DFT results

Al3P2As in Imm2, #44 | DFT-HSE06 | computed smallest direct gap 2.295 eV
Ga2SrH6 in R3m, #160 | rVV10 | computed smallest direct gap 2.212 eV